First-principles data

r2SCAN+rVV10 gives the reaction Hf(NMe2)4 → Hf(NMe2)3* + NMe2* (Hf(NMe2)4 = tetrakis(dimethylamido)hafnium) at a full inhibitor layer of (diethylamino)trimethylsilane (bound by SiMe3(NEt2) → SiC7H18N* + ½ H2; 2.0 per nm²) on clean W(110) (1.48 nm² cell) (remark: an unconfirmed saddle; other bonds change too; the inhibitors move aside, over an unknown barrier) a Bader charge on the reacting W atom in the transition state of 0.32 e, a Bader charge on the reacting Hf atom in the transition state of 2.31 e and a Bader charge on the reacting N atom in the transition state of -1.18 e.